Relaxed structures from a DFT study of Si at the Σ5 (210)[001] symmetric tilt grain boundary in fcc Al

They can include metastable forms and reference structures, such as a clean host or a free molecule. Learned potentials proposed many of the starting structures, and made any amorphous part.

A periodic cell (Al159Si), relaxed in r2SCAN with the first 25 atoms held:
160
Lattice="9.9866 4.4662 0 0 8.9323 0 0 0 29.5646" pbc="T T T"
Al 1.997 0.936 0
Al 0 5.402 0
Al 3.995 5.402 0
Al 7.989 5.402 0
Al 5.992 9.868 0
Al 1.997 3.582 1.27
Al 5.992 3.583 1.27
Al 0 8.049 1.27
Al 3.995 8.049 1.27
Al 7.989 8.049 1.27
Al 0 1.785 1.966
Al 1.997 6.252 1.966
Al 5.992 6.252 1.966
Al 3.995 10.718 1.966
Al 7.989 10.718 1.966
Al 0 1.785 27.598
Al 1.997 6.252 27.598
Al 5.992 6.252 27.598
Al 3.995 10.718 27.598
Al 7.989 10.718 27.598
Al 1.997 3.582 28.295
Al 5.992 3.583 28.295
Al 0 8.049 28.295
Al 3.995 8.049 28.295
Al 7.989 8.049 28.295
Al 0.001 4.485 2.905
Al 3.996 4.485 2.904
Al 7.99 4.486 2.904
Al 1.997 8.951 2.905
Al 5.994 8.954 2.904
Al 1.997 2.666 3.846
Al 3.994 7.132 3.847
Al 7.989 7.13 3.846
Al 5.99 11.599 3.846
Al 9.986 11.598 3.847
Al 1.995 5.359 4.703
Al 5.991 5.358 4.702
Al 9.984 5.359 4.703
Al 3.994 9.825 4.702
Al 7.987 9.825 4.702
Al 0.001 3.569 5.603
Al 3.995 3.571 5.603
Al 1.997 8.037 5.603
Al 5.994 8.036 5.603
Al 7.99 12.502 5.603
Al 2 1.77 6.5
Al 0.002 6.235 6.501
Al 3.997 6.235 6.5
Al 7.994 6.236 6.498
Al 5.995 10.701 6.5
Al 2 4.446 7.399
Al 5.997 4.446 7.394
Al 0.004 8.913 7.396
Al 4 8.912 7.398
Al 7.996 8.913 7.398
Al 0.005 2.658 8.294
Al 4 2.657 8.293
Al 2.002 7.124 8.294
Al 5.997 7.125 8.293
Al 7.995 11.591 8.292
Al 0.007 5.322 9.191
Al 4.006 5.322 9.189
Al 7.997 5.324 9.19
Al 2.004 9.791 9.189
Al 5.995 9.791 9.187
Al 2.008 3.533 10.09
Al 5.999 3.536 10.089
Al 0.009 7.999 10.088
Al 4.006 8.002 10.09
Al 7.996 8.001 10.092
Al 0.009 1.76 10.949
Al 2.014 6.228 10.94
Al 6.002 6.231 10.948
Al 4.001 10.697 10.948
Al 7.99 10.696 10.941
Al 0.005 4.411 11.872
Al 3.998 4.404 11.889
Al 7.994 4.411 11.883
Al 2.008 8.875 11.883
Al 6.003 8.871 11.89
Al 0.006 7.085 12.813
Al 3.997 7.11 12.831
Al 6.003 11.575 12.828
Al 1.981 2.641 12.856
Al 8.022 7.11 12.862
Al 0.01 0.79 13.507
Al 2.001 5.31 13.517
Al 6.006 5.318 13.516
Al 4.001 9.784 13.516
Al 8.005 9.781 13.518
Si 0.028 3.181 14.742
Al 4.013 3.518 14.786
Al 2.005 7.961 14.783
Al 5.997 7.984 14.788
Al 8.001 12.434 14.785
Al 1.991 5.349 16.062
Al 9.985 5.293 16.061
Al 5.995 5.355 16.057
Al 3.99 9.817 16.06
Al 7.984 9.821 16.063
Al 1.969 2.684 16.715
Al 8.029 7.153 16.709
Al 0.004 7.123 16.769
Al 3.997 7.146 16.753
Al 5.995 11.612 16.752
Al 3.992 4.444 17.689
Al -0.001 4.454 17.705
Al 7.988 4.451 17.693
Al 2.002 8.916 17.693
Al 5.997 8.91 17.693
Al 0.001 1.798 18.62
Al 3.992 1.801 18.624
Al 2.006 6.267 18.636
Al 5.999 6.267 18.626
Al 7.981 10.734 18.635
Al 2.003 3.567 19.485
Al 5.992 3.57 19.487
Al 0.003 8.035 19.487
Al 3.998 8.034 19.487
Al 7.99 8.031 19.484
Al 0.004 5.353 20.379
Al 4.002 5.354 20.382
Al 7.993 5.353 20.38
Al 2.001 9.819 20.381
Al 5.992 9.819 20.384
Al 0.002 2.682 21.274
Al 3.997 2.681 21.277
Al 1.999 7.15 21.279
Al 5.995 7.149 21.278
Al 7.991 11.616 21.279
Al 0.001 0.001 22.174
Al 1.996 4.465 22.172
Al 5.994 4.466 22.177
Al 3.993 8.932 22.174
Al 7.99 8.931 22.171
Al 1.996 1.784 23.071
Al 3.993 6.25 23.072
Al 7.987 6.25 23.07
Al 5.99 10.715 23.071
Al 9.985 10.715 23.072
Al 3.991 3.58 23.968
Al 7.987 3.58 23.968
Al 1.995 8.047 23.969
Al 5.989 8.046 23.968
Al 9.985 8.046 23.967
Al 1.995 5.363 24.864
Al 5.989 5.365 24.864
Al 9.985 5.365 24.864
Al 3.992 9.831 24.863
Al 7.988 9.83 24.863
Al 1.997 2.667 25.722
Al 0 7.132 25.721
Al 3.995 7.133 25.723
Al 7.989 7.134 25.721
Al 5.991 11.6 25.721
Al 3.993 4.486 26.661
Al 7.988 4.484 26.659
Al 5.989 8.95 26.658
Al 1.996 8.951 26.66
Al 9.985 8.951 26.659

A slab (Al159Si), relaxed in r2SCAN with the first 25 atoms held:
160
Lattice="9.9866 4.4662 0 0 8.9323 0 0 0 40.95" pbc="T T F"
Al 3.992 1.818 18.054
Al 1.994 6.284 18.054
Al 5.989 6.284 18.054
Al 9.984 6.283 18.054
Al 7.986 10.75 18.054
Al 1.994 3.62 18.771
Al 5.989 3.62 18.771
Al 3.992 8.086 18.771
Al 7.986 8.086 18.771
Al 9.984 12.552 18.771
Al 1.994 0.985 20.053
Al 3.992 5.451 20.053
Al 7.986 5.451 20.053
Al 5.989 9.917 20.053
Al 9.984 9.917 20.053
Al 1.994 3.634 21.32
Al 5.989 3.634 21.32
Al 3.992 8.1 21.32
Al 7.986 8.1 21.32
Al 9.984 12.566 21.32
Al 3.992 1.835 22.014
Al 1.994 6.3 22.014
Al 5.989 6.3 22.014
Al 9.984 6.3 22.014
Al 7.986 10.767 22.014
Al 1.971 5.424 6.48
Al 5.985 5.436 6.481
Al 3.995 9.901 6.483
Al 8.011 9.887 6.481
Si 9.983 5.423 6.676
Al 1.974 2.736 7.143
Al 8.013 7.203 7.144
Al 5.998 2.754 7.15
Al 3.988 7.221 7.157
Al 9.985 11.705 7.161
Al 3.991 4.505 8.156
Al 7.989 4.503 8.154
Al 1.99 8.969 8.156
Al 5.989 8.97 8.155
Al 9.985 8.966 8.181
Al 3.988 1.833 9.056
Al 1.995 6.302 9.056
Al 5.993 6.3 9.058
Al 9.984 6.294 9.084
Al 7.987 10.768 9.054
Al 1.996 3.569 9.94
Al 5.988 3.572 9.947
Al 3.994 8.037 9.946
Al 7.986 8.033 9.941
Al 9.985 12.493 9.963
Al 3.994 5.353 10.84
Al 7.991 5.35 10.833
Al 1.993 9.817 10.834
Al 5.99 9.819 10.843
Al 9.986 9.815 10.847
Al 3.993 2.674 11.729
Al 2.002 7.139 11.734
Al 5.994 7.14 11.731
Al 7.985 11.604 11.734
Al 9.985 7.145 11.751
Al 1.998 4.469 12.634
Al 5.986 4.468 12.633
Al 9.985 4.467 12.637
Al 3.994 8.934 12.635
Al 7.982 8.934 12.634
Al 1.998 1.796 13.539
Al 3.99 6.265 13.538
Al 7.98 6.263 13.539
Al 5.988 10.731 13.538
Al 9.982 10.729 13.54
Al 3.994 3.598 14.437
Al 7.986 3.599 14.436
Al 1.994 8.064 14.435
Al 5.986 8.064 14.437
Al 9.983 8.063 14.436
Al 1.994 5.391 15.324
Al 5.988 5.391 15.329
Al 9.983 5.394 15.33
Al 3.993 9.858 15.329
Al 7.986 9.857 15.324
Al 1.994 2.7 16.185
Al 5.992 2.699 16.187
Al 3.991 7.164 16.189
Al 7.988 7.167 16.186
Al 9.985 11.632 16.186
Al 3.99 4.517 17.13
Al 7.986 4.516 17.13
Al 1.995 8.981 17.128
Al 5.99 8.983 17.129
Al 9.983 8.984 17.13
Al 3.991 4.533 22.956
Al 7.986 4.534 22.957
Al 1.995 9 22.956
Al 5.989 8.999 22.956
Al 9.983 9 22.956
Al 1.994 2.713 23.894
Al 5.989 2.712 23.894
Al 3.992 7.178 23.894
Al 7.987 7.179 23.894
Al 9.984 11.645 23.894
Al 1.99 5.408 24.754
Al 5.984 5.408 24.754
Al 9.979 5.408 24.754
Al 3.987 9.874 24.753
Al 7.982 9.874 24.754
Al 3.989 3.617 25.651
Al 7.984 3.617 25.651
Al 1.992 8.083 25.65
Al 5.987 8.083 25.65
Al 9.982 8.083 25.65
Al 1.995 1.814 26.545
Al 3.993 6.28 26.546
Al 7.987 6.28 26.545
Al 5.99 10.746 26.544
Al 9.985 10.746 26.545
Al 1.992 4.487 27.439
Al 5.986 4.487 27.439
Al 9.981 4.487 27.439
Al 3.989 8.953 27.438
Al 7.984 8.953 27.438
Al 3.99 2.692 28.342
Al 1.993 7.159 28.342
Al 5.988 7.158 28.343
Al 9.983 7.158 28.342
Al 7.985 11.625 28.342
Al 1.991 0.898 29.234
Al 3.989 5.364 29.235
Al 7.984 5.364 29.234
Al 5.986 9.83 29.235
Al 9.981 9.83 29.234
Al 1.992 3.576 30.129
Al 5.987 3.576 30.129
Al 3.989 8.042 30.13
Al 7.985 8.042 30.129
Al 9.981 12.508 30.13
Al 3.986 1.794 31.027
Al 1.989 6.26 31.027
Al 5.984 6.26 31.027
Al 9.978 6.26 31.027
Al 7.981 10.726 31.028
Al 3.986 4.521 31.915
Al 7.98 4.521 31.915
Al 1.988 8.987 31.915
Al 5.983 8.988 31.915
Al 9.977 8.987 31.915
Al 1.988 2.724 32.807
Al 5.982 2.724 32.807
Al 3.985 7.19 32.808
Al 7.98 7.19 32.807
Al 9.977 11.656 32.808
Al 1.986 5.434 33.814
Al 5.982 5.434 33.815
Al 9.976 5.434 33.815
Al 3.984 9.9 33.815
Al 7.979 9.9 33.815
Al 3.988 3.637 34.493
Al 7.981 3.637 34.494
Al 1.989 8.103 34.494
Al 5.984 8.103 34.493
Al 9.98 8.103 34.493

A slab (Al160Si), relaxed in r2SCAN with the first 25 atoms held:
161
Lattice="9.9866 4.4662 0 0 8.9323 0 0 0 40.95" pbc="T T F"
Al 3.992 1.818 18.054
Al 1.994 6.284 18.054
Al 5.989 6.284 18.054
Al 9.984 6.283 18.054
Al 7.986 10.75 18.054
Al 1.994 3.62 18.771
Al 5.989 3.62 18.771
Al 3.992 8.086 18.771
Al 7.986 8.086 18.771
Al 9.984 12.552 18.771
Al 1.994 0.985 20.053
Al 3.992 5.451 20.053
Al 7.986 5.451 20.053
Al 5.989 9.917 20.053
Al 9.984 9.917 20.053
Al 1.994 3.634 21.32
Al 5.989 3.634 21.32
Al 3.992 8.1 21.32
Al 7.986 8.1 21.32
Al 9.984 12.566 21.32
Al 3.992 1.835 22.014
Al 1.994 6.3 22.014
Al 5.989 6.3 22.014
Al 9.984 6.3 22.014
Al 7.986 10.767 22.014
Si 9.98 8.068 5.82
Al 1.905 5.387 6.419
Al 8.071 9.858 6.414
Al 5.966 5.407 6.481
Al 9.978 5.503 6.498
Al 4.016 9.872 6.476
Al 6.012 2.731 7.146
Al 3.973 7.196 7.145
Al 2.058 2.704 7.241
Al 7.922 7.174 7.244
Al 9.984 11.721 7.158
Al 3.953 4.483 8.107
Al 7.975 4.504 8.149
Al 2.002 8.971 8.145
Al 6.022 8.951 8.112
Al 9.982 8.959 8.263
Al 1.999 6.285 9.035
Al 7.984 10.75 9.038
Al 4.029 1.808 9.077
Al 5.95 6.275 9.079
Al 9.983 6.272 9.111
Al 5.982 3.573 9.94
Al 3.999 8.04 9.943
Al 9.981 12.498 9.931
Al 2.002 3.556 9.96
Al 7.98 8.026 9.958
Al 3.981 5.344 10.832
Al 7.976 5.345 10.847
Al 2.006 9.811 10.843
Al 6.001 9.809 10.827
Al 9.984 9.838 10.88
Al 3.996 2.679 11.749
Al 2.007 7.14 11.722
Al 5.987 7.141 11.747
Al 7.978 11.611 11.719
Al 0 2.676 11.753
Al 2.002 4.472 12.643
Al 5.989 4.467 12.635
Al 9.983 4.465 12.629
Al 3.993 8.935 12.638
Al 7.977 8.935 12.645
Al 1.993 1.796 13.542
Al 3.99 6.263 13.537
Al 7.986 6.265 13.54
Al 5.987 10.729 13.534
Al 9.983 10.738 13.539
Al 3.993 3.598 14.442
Al 7.982 3.601 14.432
Al 1.996 8.064 14.432
Al 5.987 8.063 14.441
Al 9.981 8.07 14.436
Al 1.993 5.39 15.326
Al 5.988 5.39 15.326
Al 9.983 5.392 15.327
Al 3.991 9.857 15.331
Al 7.984 9.858 15.326
Al 1.995 2.698 16.186
Al 5.993 2.696 16.186
Al 3.99 7.164 16.187
Al 7.987 7.166 16.184
Al 9.985 11.635 16.189
Al 3.99 4.516 17.131
Al 7.985 4.516 17.129
Al 1.996 8.983 17.129
Al 5.989 8.984 17.131
Al 9.984 8.985 17.129
Al 3.991 4.533 22.955
Al 7.986 4.533 22.956
Al 1.995 9.001 22.955
Al 5.989 8.998 22.956
Al 9.983 8.999 22.954
Al 1.994 2.712 23.895
Al 5.989 2.712 23.893
Al 3.992 7.178 23.892
Al 7.986 7.178 23.892
Al 9.984 11.645 23.894
Al 1.99 5.408 24.753
Al 5.984 5.407 24.752
Al 9.98 5.407 24.752
Al 3.986 9.874 24.754
Al 7.982 9.873 24.754
Al 3.989 3.616 25.649
Al 7.984 3.615 25.649
Al 1.993 8.083 25.649
Al 5.987 8.082 25.649
Al 9.981 8.082 25.649
Al 1.995 1.813 26.545
Al 3.992 6.279 26.542
Al 7.986 6.279 26.543
Al 5.989 10.745 26.544
Al 9.985 10.744 26.544
Al 1.992 4.487 27.438
Al 5.986 4.486 27.437
Al 9.981 4.486 27.437
Al 3.989 8.952 27.436
Al 7.983 8.953 27.437
Al 3.99 2.691 28.341
Al 1.994 7.158 28.342
Al 5.987 7.157 28.34
Al 9.982 7.158 28.34
Al 7.985 11.623 28.34
Al 1.992 0.897 29.233
Al 3.989 5.363 29.232
Al 7.983 5.362 29.231
Al 5.986 9.83 29.231
Al 9.98 9.829 29.233
Al 1.991 3.575 30.127
Al 5.987 3.575 30.127
Al 3.989 8.041 30.127
Al 7.984 8.042 30.126
Al 9.982 12.507 30.127
Al 3.986 1.793 31.024
Al 1.988 6.26 31.026
Al 5.983 6.259 31.024
Al 9.979 6.259 31.025
Al 7.98 10.726 31.025
Al 3.986 4.52 31.912
Al 7.98 4.52 31.911
Al 1.988 8.987 31.913
Al 5.983 8.987 31.911
Al 9.977 8.988 31.913
Al 1.987 2.724 32.805
Al 5.982 2.724 32.805
Al 3.984 7.191 32.804
Al 7.979 7.19 32.803
Al 9.976 11.656 32.806
Al 1.986 5.434 33.813
Al 5.981 5.434 33.81
Al 9.976 5.434 33.811
Al 3.983 9.899 33.81
Al 7.979 9.901 33.812
Al 3.986 3.638 34.491
Al 7.981 3.639 34.492
Al 1.989 8.103 34.491
Al 5.985 8.103 34.49
Al 9.977 8.104 34.491

A slab (Al159Si), relaxed in r2SCAN with the first 25 atoms held:
160
Lattice="9.9866 4.4662 0 0 8.9323 0 0 0 40.95" pbc="T T F"
Al 3.992 1.818 18.054
Al 1.994 6.284 18.054
Al 5.989 6.284 18.054
Al 9.984 6.283 18.054
Al 7.986 10.75 18.054
Al 1.994 3.62 18.771
Al 5.989 3.62 18.771
Al 3.992 8.086 18.771
Al 7.986 8.086 18.771
Al 9.984 12.552 18.771
Al 1.994 0.985 20.053
Al 3.992 5.451 20.053
Al 7.986 5.451 20.053
Al 5.989 9.917 20.053
Al 9.984 9.917 20.053
Al 1.994 3.634 21.32
Al 5.989 3.634 21.32
Al 3.992 8.1 21.32
Al 7.986 8.1 21.32
Al 9.984 12.566 21.32
Al 3.992 1.835 22.014
Al 1.994 6.3 22.014
Al 5.989 6.3 22.014
Al 9.984 6.3 22.014
Al 7.986 10.767 22.014
Al 1.997 5.419 6.481
Al 5.991 5.419 6.479
Al 9.985 5.419 6.479
Al 3.994 9.885 6.48
Al 7.988 9.885 6.48
Al 2 2.745 7.157
Al 5.995 2.746 7.158
Al 0.002 7.212 7.157
Al 3.997 7.212 7.157
Al 7.992 7.212 7.157
Al 3.994 4.499 8.164
Al 7.988 4.5 8.163
Al 1.996 8.966 8.164
Al 5.99 8.966 8.163
Al 9.985 8.966 8.163
Al 3.994 1.832 9.059
Al 1.996 6.298 9.059
Al 5.991 6.298 9.059
Al 9.985 6.298 9.058
Al 7.988 10.764 9.059
Al 1.995 3.57 9.945
Al 5.99 3.571 9.946
Al 3.993 8.037 9.946
Al 7.987 8.037 9.945
Al 9.984 12.504 9.945
Al 0 5.353 10.844
Al 3.995 5.352 10.845
Al 7.99 5.353 10.844
Al 1.997 9.819 10.844
Al 5.992 9.819 10.844
Al 0.001 2.674 11.734
Al 3.995 2.674 11.735
Al 1.998 7.14 11.735
Al 5.993 7.14 11.735
Al 7.99 11.606 11.735
Al 1.995 4.465 12.632
Al 5.99 4.466 12.633
Al 9.985 4.466 12.633
Al 3.993 8.931 12.633
Al 7.988 8.931 12.633
Al 1.993 1.796 13.538
Al 3.99 6.263 13.538
Al 7.984 6.262 13.538
Al 5.988 10.728 13.538
Al 9.982 10.729 13.537
Al 3.991 3.596 14.437
Al 7.986 3.597 14.437
Al 1.994 8.063 14.438
Al 5.989 8.063 14.437
Al 9.984 8.063 14.437
Al 1.994 5.391 15.327
Al 5.989 5.39 15.328
Al 9.984 5.391 15.328
Al 3.991 9.857 15.328
Al 7.987 9.857 15.328
Al 1.995 2.699 16.186
Al 5.99 2.698 16.186
Al 3.992 7.164 16.187
Al 7.987 7.165 16.187
Al 9.985 11.631 16.186
Al 3.991 4.516 17.13
Al 7.986 4.516 17.129
Al 1.994 8.982 17.13
Al 5.989 8.982 17.13
Al 9.983 8.982 17.129
Al 3.991 4.534 22.955
Al 7.987 4.533 22.955
Al 1.995 9.001 22.955
Al 5.989 9 22.956
Al 9.984 9.001 22.958
Al 1.995 2.713 23.893
Al 5.99 2.712 23.893
Al 3.991 7.179 23.895
Al 7.987 7.179 23.894
Al 9.986 11.645 23.892
Al 1.991 5.409 24.755
Al 5.984 5.407 24.753
Al 9.98 5.409 24.754
Al 3.988 9.875 24.755
Al 7.982 9.873 24.752
Al 1.994 8.086 25.65
Al 9.981 8.085 25.65
Al 3.991 3.619 25.651
Al 7.984 3.618 25.65
Al 5.987 8.084 25.652
Al 1.995 1.817 26.545
Al 3.996 6.283 26.546
Al 7.988 6.281 26.545
Al 5.991 10.747 26.546
Al 9.985 10.748 26.545
Al 1.993 4.49 27.434
Al 5.988 4.487 27.441
Al 9.981 4.49 27.438
Al 3.991 8.954 27.436
Al 7.984 8.954 27.438
Al 3.991 2.694 28.341
Al 1.995 7.158 28.337
Al 5.989 7.159 28.341
Al 9.982 7.161 28.343
Al 7.984 11.625 28.341
Al 1.994 0.895 29.226
Al 3.99 5.361 29.232
Al 7.982 5.365 29.229
Al 5.988 9.828 29.23
Al 9.978 9.827 29.237
Al 1.989 3.575 30.121
Al 5.985 3.573 30.13
Al 3.991 8.043 30.129
Al 7.987 8.043 30.132
Al 9.981 12.509 30.128
Al 1.987 6.266 31.017
Al 5.987 6.259 31.032
Al 9.97 6.256 31.022
Al 3.997 10.717 31.014
Al 7.977 10.725 31.029
Al 0.006 4.528 31.908
Al 3.964 4.525 31.91
Al 7.971 4.514 31.909
Al 1.986 9.002 31.907
Al 5.992 8.98 31.908
Si 1.987 2.688 32.651
Al 5.951 2.711 32.826
Al 3.985 7.202 32.799
Al 8.006 7.18 32.828
Al 9.971 11.665 32.799
Al 0.004 0.95 33.803
Al 5.951 5.409 33.803
Al 1.986 5.5 33.801
Al 3.96 9.885 33.806
Al 7.997 9.877 33.797
Al 0.16 3.58 34.436
Al 3.818 3.581 34.436
Al 7.962 3.618 34.482
Al 1.984 8.123 34.496
Al 5.998 8.087 34.479
